Simulation summary

Ge(OH)3-OSiH3 + H3O⁺ acid hydrolysis reaction (aqueous, Ge-O cleavage, SiGe oxide cluster model), 6 further explicit waters, etchant at 1 mol/L, an alternative to the lowest path found, associative path by PBE0-D3(BJ)/SMD//B3LYP-D4 (remark: this method missed its lab check; probably too high, as the hydronium must stay beside the bond) → Gibbs energy barrier at 25 °C (largest rise from the reactants or any minimum reached first) 49.1 kJ/mol
aqueous cleavage of the Si-O bond of Si(CH2OH)(OH)2-OSiH3 (a cluster model of a low-k film or a silane's monolayer) by OH⁻, 3 further explicit waters, etchant at 1 mol/L, associative path by LC-ωPBE-D3(BJ)/SMD//B3LYP-D4 (remark: this method missed its lab check) → Gibbs energy barrier at 25 °C (largest rise from the reactants or any minimum reached first) 52.0 kJ/mol, log10 of the Eyring rate per bond in s⁻¹ (25 °C, 1 mol/L of etchant) 3.7
OH⁻ attack on a Ge(OH)3-OGe(OH)3 cluster representing GeO2 with Ge–O bond rupture in aqueous medium, 4 further explicit waters, etchant at 1 mol/L, associative path by ωB97M-V/C-PCM//B3LYP-D4 (remark: this method missed its lab check) → Gibbs energy barrier at 25 °C (largest rise from the reactants or any minimum reached first) 33.6 kJ/mol, log10 of the Eyring rate per bond in s⁻¹ (25 °C, 1 mol/L of etchant) 6.9
Ga-N bond breaking by HF(aq) plus H3O⁺(aq) in GaN modeled as a Ga(OH)2(H2O)-NHGa(OH)2(H2O) cluster, 3 further explicit waters, etchant at 1 mol/L, its parts already together, a path on which the metal first binds the new group by ωB97M-V/SMD//B3LYP-D4 (remark: this method missed its lab check; rough, as its top isn't a saddle; the metal has fewer neighbors than in many solids, so may react far more easily than its film; the metal may hold too few waters; ωB97M-V's barriers on metals are below measured ones; forms with a further bridge, which can be much lower, were left out) → Gibbs energy barrier at 25 °C (largest rise from the reactants or any minimum reached first) 68.2 kJ/mol, log10 of the Eyring rate per bond in s⁻¹ (25 °C, 1 mol/L of preassociated etchant) 0.8
the aqueous cleavage of the Si-N bond of Si(OSiH3)3-NHSiH3 (a cluster model of silicon oxynitride) by HO2⁻ (keeping its O-O bond), 3 further explicit waters, etchant at 1 mol/L, associative path by LC-ωPBE-D3(BJ)/SMD//B3LYP-D4 (remark: this method missed its lab check; ωB97M-V's Si-N barriers are far below those from measured etch rates) → Gibbs energy barrier at 25 °C (largest rise from the reactants or any minimum reached first) 35.8 kJ/mol, log10 of the Eyring rate per bond in s⁻¹ (25 °C, 1 mol/L of etchant) 6.5
aqueous-phase H3O⁺-promoted hydrolysis of the Si–O linkage in SiH3-OH, 3 further explicit waters, etchant at 1 mol/L, associative path by r²SCAN-D4/SMD//B3LYP-D4 (remark: this method missed its lab check; probably too high, as the hydronium must stay beside the bond) → Gibbs energy barrier at 25 °C (largest rise from the reactants or any minimum reached first) 47.8 kJ/mol, log10 of the Eyring rate per bond in s⁻¹ (25 °C, 1 mol/L of etchant) 4.4
the aqueous cleavage of the Si-O bond of Si(NH2)3-OSiH3 (a cluster model of silicon oxynitride) by water (helped by NH3), 3 further explicit waters, etchant at 1 mol/L, associative path by LC-ωPBE-D3(BJ)/SMD//B3LYP-D4 (remark: this method missed its lab check; probably overstates the barrier, as another protonated group would leave first) → Gibbs energy barrier at 25 °C (largest rise from the reactants or any minimum reached first, even off the path) 78.4 kJ/mol, log10 of the Eyring rate per bond in s⁻¹ (25 °C, 1 mol/L of etchant) -0.9
the aqueous cleavage of the Ti-N bond of TiF3-NHTi(OH)3 (a cluster model of the oxidised surface of a nitride of Ti) by H2O2 (keeping its O-O bond), 3 further explicit waters, etchant at 1 mol/L, a path on which the metal first binds the new group by r²SCAN-D4/SMD//B3LYP-D4 (remark: this method missed its lab check; the metal has fewer neighbors than in many solids, so may react far more easily than its film; the metal may hold too few waters; ωB97M-V's barriers on metals are below measured ones; forms with a further bridge, which can be much lower, were left out) → Gibbs energy barrier at 25 °C (largest rise from the reactants or any minimum reached first) 28.9 kJ/mol, log10 of the Eyring rate per bond in s⁻¹ (25 °C, 1 mol/L of etchant) 7.7
the aqueous cleavage of the Si-O bond of Si(OH)3-OSO2OH (a cluster model of SiO2 in sulfuric acid) by water (helped by NH3), 3 further explicit waters, etchant at 1 mol/L, an alternative to the lowest path found, associative path by PBE0-D3(BJ)/SMD//B3LYP-D4 (remark: this method missed its lab check) → Gibbs energy barrier at 25 °C (largest rise from the reactants or any minimum reached first) 39.7 kJ/mol
HF2⁻ attack on a Ti(OH)3-OTi(OH)3 cluster representing TiO2 with Ti–O bond rupture in aqueous medium, 1 further explicit water, etchant at 1 mol/L, a path on which the metal first binds the new group by PBE0-D3(BJ)/SMD//B3LYP-D4 (remark: this method missed its lab check; the metal has fewer neighbors than in many solids, so may react far more easily than its film; the metal may hold too few waters; with so few waters the barrier may be far off; ωB97M-V's barriers on metals are below measured ones; forms with a further bridge, which can be much lower, were left out) → Gibbs energy barrier at 25 °C (largest rise from the reactants or any minimum reached first) 51.0 kJ/mol, log10 of the Eyring rate per bond in s⁻¹ (25 °C, 1 mol/L of etchant) 3.9
aqueous cleavage of the Si-O bond of SiF-O at a corner of the cube Si8O12, whose other corners bear H (a cluster model of SiO2) by H3PO4, 3 further explicit waters, etchant at 1 mol/L, associative path by ωB97M-V/SMD//B3LYP-D4 (remark: this method missed its lab check) → Gibbs energy barrier at 25 °C (largest rise from the reactants or any minimum reached first) 75.5 kJ/mol, log10 of the Eyring rate per bond in s⁻¹ (25 °C, 1 mol/L of etchant) -0.4, log10 of the second-order Eyring rate constant per bond in L mol⁻¹ s⁻¹ (25 °C, dilute limit) -0.4
Ge–Si bond cleavage in GeH2(SiH3)-SiH3 (a cluster model of SiGe) by F⁻ in aqueous solution, 6 further explicit waters, etchant at 1 mol/L, direct path with no adduct by r²SCAN-D4/SMD//B3LYP-D4 (remark: this method missed its lab check; rough, as its top isn't a saddle; ωB97M-V's barriers for Ge and SiGe are far above those from measured etch rates) → Gibbs energy barrier at 25 °C (largest rise from the reactants or any minimum reached first) 169.9 kJ/mol, log10 of the Eyring rate per bond in s⁻¹ (25 °C, 1 mol/L of etchant) -17.0
the aqueous cleavage of the Mo-O bond of MoO2(OH)-OMoO2OH (a cluster model of MoO3) by water, no further explicit waters, etchant at 1 mol/L, hydrolysis by PBE0-D3(BJ)/SMD//B3LYP-D4 (remark: this method missed its lab check; the metal has fewer neighbors than in many solids, so may react far more easily than its film; the metal may hold too few waters; ωB97M-V's barriers on metals are below measured ones; forms with a further bridge, which can be much lower, were left out) → Gibbs energy barrier at 25 °C (largest rise from the reactants or any minimum reached first) 35.1 kJ/mol, log10 of the Eyring rate per bond in s⁻¹ (25 °C, in pure water) 6.6
cleavage of the Si–O bond by HF in water for the Si(OH)F2-OSiH3 cluster model of SiO2, no further explicit waters, etchant at 1 mol/L, an alternative to the lowest path found, associative path by PBE0-D3(BJ)/SMD//B3LYP-D4 (remark: this method missed its lab check) → Gibbs energy barrier at 25 °C (largest rise from the reactants or any minimum reached first) 99.7 kJ/mol
the aqueous cleavage of the Si-N bond of Si(CH3)(OH)2-NHSiH3 (a cluster model of SiCN) by H2PO4⁻, 3 further explicit waters, etchant at 1 mol/L, associative path by ωB97M-V/C-PCM//B3LYP-D4 (remark: this method missed its lab check; ωB97M-V's Si-N barriers are far below those from measured etch rates) → Gibbs energy barrier at 25 °C (largest rise from the reactants or any minimum reached first) 70.8 kJ/mol, log10 of the Eyring rate per bond in s⁻¹ (25 °C, 1 mol/L of etchant) 0.4
F⁻-induced Si-Ge bond rupture with NH4⁺ present in the SiH(GeH3)(OH)-GeH3 cluster model of SiGe in aqueous media, 3 further explicit waters, etchant at 1 mol/L, its parts already together, associative path by ωB97M-V/C-PCM//B3LYP-D4 (remark: this method missed its lab check; ωB97M-V's barriers for Ge and SiGe are far above those from measured etch rates) → Gibbs energy barrier at 25 °C (largest rise from the reactants or any minimum reached first) 43.8 kJ/mol, log10 of the Eyring rate per bond in s⁻¹ (25 °C, 1 mol/L of preassociated etchant) 5.1
the aqueous cleavage of the Y-O bond of YF2(H2O)-OY(OH)2(H2O) (a cluster model of Y2O3) by H3PO4, 3 further explicit waters, etchant at 1 mol/L, a path on which the metal first binds the new group by PBE0-D3(BJ)/SMD//B3LYP-D4 (remark: this method missed its lab check; rough, as its top isn't a saddle; the metal has fewer neighbors than in many solids, so may react far more easily than its film; the metal may hold too few waters; ωB97M-V's barriers on metals are below measured ones; forms with a further bridge, which can be much lower, were left out) → Gibbs energy barrier at 25 °C (largest rise from the reactants or any minimum reached first) 31.0 kJ/mol, log10 of the Eyring rate per bond in s⁻¹ (25 °C, 1 mol/L of etchant) 7.4
Si-O bond rupture in the Si(C6H5)(OH)2-OSiH3 model cluster by H3PO4-assisted water attack in aqueous solution, representing a low-k film or a silane monolayer, 3 further explicit waters, etchant at 1 mol/L, associative path by r²SCAN-D4/SMD//B3LYP-D4 (remark: this method missed its lab check) → Gibbs energy barrier at 25 °C (largest rise from the reactants or any minimum reached first) 74.8 kJ/mol, log10 of the Eyring rate per bond in s⁻¹ (25 °C, 1 mol/L of etchant) -0.3
neutral Zn–S bond hydrolysis in Zn(OH)(H2O)2–SH (ZnS cluster model) in water, 3 further explicit waters, in pure water, hydrolysis by LC-ωPBE-D3(BJ)/SMD//B3LYP-D4 (remark: this method missed its lab check; the metal has fewer neighbors than in many solids, so may react far more easily than its film; the metal may hold too few waters; ωB97M-V's barriers on metals are below measured ones) → Gibbs energy barrier at 25 °C (largest rise from the reactants or any minimum reached first) 67.6 kJ/mol, log10 of the Eyring rate per bond in s⁻¹ (25 °C, in pure water) 1.0
the aqueous cleavage of the Si-O bond of Si(OH)3-OB(OH)2 (a cluster model of borosilicate glass) by HF with HCl, 3 further explicit waters, etchant at 1 mol/L, its parts already together, an alternative to the lowest path found, associative path by r²SCAN-D4/SMD//B3LYP-D4 (remark: this method missed its lab check) → Gibbs energy barrier at 25 °C (largest rise from the reactants or any minimum reached first) 46.0 kJ/mol
the aqueous cleavage of the Si-N bond of SiF3-N(SiH3)2 (a cluster model of silicon nitride) by HF, 6 further explicit waters, etchant at 1 mol/L, an alternative to the lowest path found, associative path by LC-ωPBE-D3(BJ)/SMD//B3LYP-D4 (remark: this method missed its lab check; rough, as a constrained structure stands in for a saddle; ωB97M-V's Si-N barriers are far below those from measured etch rates) → Gibbs energy barrier at 25 °C (largest rise from the reactants or any minimum reached first) 34.2 kJ/mol
aqueous-phase oxidation of Ge(SiH3)F2-SiH3 (a cluster representing SiGe) at the Ge-Si bond by the HO2⁻ ion, 3 further explicit waters, etchant at 1 mol/L, a third alternative to the lowest path found, multistep oxidation by r²SCAN-D4/SMD//B3LYP-D4 (remark: this method missed its lab check; rough, as a constrained structure stands in for a saddle; ωB97M-V's barriers for Ge and SiGe are far above those from measured etch rates) → Gibbs energy barrier at 25 °C (largest rise from the reactants or any minimum reached first) 62.1 kJ/mol
NH3-mediated Si–Ge bond hydrolysis in SiH(GeH3)2–GeH3 (SiGe cluster model) in water, 3 further explicit waters, etchant at 1 mol/L, an alternative to the lowest path found, associative path by ωB97M-V/SMD//B3LYP-D4 (remark: this method missed its lab check; rough, as a constrained structure stands in for a saddle; a structure keeps a stray imaginary mode; ωB97M-V's barriers for Ge and SiGe are far above those from measured etch rates) → Gibbs energy barrier at 25 °C (largest rise from the reactants or any minimum reached first) 84.3 kJ/mol
the aqueous oxidation of the Si-P bond of SiH2(OH)-PH2 (a cluster model of phosphorus-doped silicon) by H2O2, 3 further explicit waters, etchant at 1 mol/L, a second alternative to the lowest path found, multistep oxidation by PBE0-D3(BJ)/SMD//B3LYP-D4 (remark: this method missed its lab check) → Gibbs energy barrier at 25 °C (largest rise from the reactants or any minimum reached first) 99.9 kJ/mol